HSE predicts that the Pb(Zr) defect in baddeleyite (zirconium(IV) oxide) (charge +1, spin 1/2, about C1 symmetry, nucleus: Zr with 7 O at 2.06 to 2.28 Å, 2.13 Å from the atom with the most spin) (remark: the isotropic part is numerically unsure by about 3 MHz; the isotropic part lacks core polarization) has an a_iso(⁹¹Zr) of 8.94 MHz.